Q: What does r2SCAN give for a S-for-O substitution next to a Ti-for-Hf substitution in m-hafnium oxide (charge state 0, at the O site coordinated by 4 Hf at 2.14–2.25 Å)?
A: The Bader charge of one O atom 2.1 Å from the defect center is -1.25 e, the partial charge q from Bader analysis of one O atom 2.4 Å away from the defect center, the lower in signed value of 2 types there is -1.32 e, the Bader charge of one O atom 2.4 Å from the defect center (higher value of the 2 types at that distance) is -1.22 e, the Bader charge of one O atom 2.5 Å from the defect center is -1.31 e, the Bader charge of one O atom 2.6 Å from the defect center is -1.33 e and the Bader charge of one O atom 3.0 Å from the defect center is -1.23 e.